[LAK on r²SCAN geometries] InGaZnO4 (amorphous, low density, 5.24 g/cm³), O atom (bonded to 1 Ga and 2 Zn; 3.30 Å from the defect) at interstitial H (charge -1; as a hydroxyl; nearest metals Ga at 2.5 Å, In at 2.6 Å, Zn at 2.8 Å, In at 3.0 Å and In at 3.1 Å) (remark: such values missed their lab check; a learned potential made the glass; metals trap two of the electrons, and in HSE06 such forms are almost never as stable as charge +1): quadrupole coupling C_Q of ¹⁷O = 4.36 MHz
[r2SCAN meta-GGA] amorphous In-Zn oxide (In:Zn = 1:5), O atom (bonded to 3 In and 2 Zn; to 2 In and 2 Zn without the defect; 3.49 Å from the defect) at an O vacancy (charge 0; the missing O was bonded to 3 In and 2 Zn; nearest metals In at 1.5 Å, Zn at 2.2 Å, Zn at 2.3 Å, In at 2.6 Å and In at 2.6 Å) (remark: such values missed their lab check; a learned potential made the glass): quadrupole coupling C_Q of ¹⁷O = 2.57 MHz, field-gradient asymmetry η = 0.83
[r2SCAN meta-GGA] amorphous GaZnO_x (Ga/Zn = 2/1), O atom (bonded to 3 Ga; 3.30 Å from the defect) at an O vacancy (charge 0; the missing O was bonded to 3 Ga; nearest metals Ga at 1.4 Å, Ga at 1.6 Å, Ga at 2.3 Å, Zn at 3.2 Å and Ga at 3.3 Å) (remark: such values missed their lab check; a learned potential made the glass): quadrupole coupling C_Q of ¹⁷O = 4.41 MHz, field-gradient asymmetry η = 0.55
[LAK on r²SCAN geometries] amorphous In-Ga oxide (In:Ga = 2:1), O atom (bonded to 2 In and 1 Ga at 1.81 to 2.15 Å), defect-free, quenched sample 1 (remark: such values missed their lab check; a learned potential made the glass): quadrupole coupling C_Q of ¹⁷O = 5.72 MHz
[LAK on r²SCAN geometries] amorphous InGaO_x (In/Ga = 3/1), O atom (bonded to 3 In; 3.10 Å from the defect) at an O vacancy holding two H (charge +2; as one H on metal and a hydroxyl; the missing O was bonded to 2 In and 2 Ga; nearest metals Ga at 2.0 Å, In at 2.2 Å, Ga at 2.2 Å, In at 2.7 Å and Ga at 3.4 Å) (remark: such values missed their lab check; a learned potential made the glass): quadrupole coupling C_Q of ¹⁷O = -3.11 MHz
[r2SCAN meta-GGA] amorphous InZnO_x (In/Zn = 1/3), O atom (bonded to 1 In and 3 Zn; to 1 In and 2 Zn without the defect; 3.77 Å from the defect) at interstitial H (charge -1; as a hydroxyl; nearest metals Zn at 2.4 Å, Zn at 2.4 Å, In at 2.5 Å, In at 2.6 Å and Zn at 3.4 Å) (remark: such values missed their lab check; a learned potential made the glass; it may ionize in a larger cell; metals trap two of the electrons, and in HSE06 such forms are almost never as stable as charge +1): quadrupole coupling C_Q of ¹⁷O = -2.09 MHz, field-gradient asymmetry η = 0.88
[LAK on r²SCAN geometries] amorphous oxide with a metal composition of In:Ga:Zn = 1:1:2, O atom (bonded to 2 In and 2 Zn at 1.91 to 2.32 Å), pristine, quenched model 4 (remark: such values missed their lab check; a learned potential made the glass): quadrupole coupling C_Q of ¹⁷O = -2.26 MHz
[LAK on r²SCAN geometries] amorphous oxide with a metal composition of In:Ga:Zn = 5:1:3, O atom (bonded to 4 In; to 3 In and 1 Zn without the defect; 3.42 Å from the defect) at interstitial H (charge -1; as a hydroxyl; nearest metals Ga at 2.4 Å, In at 2.4 Å, In at 2.7 Å, Ga at 2.9 Å and In at 2.9 Å) (remark: such values missed their lab check; a learned potential made the glass; the structure isn't a minimum in HSE06; metals trap two of the electrons, and in HSE06 such forms are almost never as stable as charge +1; includes a lasting rearrangement of the glass): quadrupole coupling C_Q of ¹⁷O = -1.92 MHz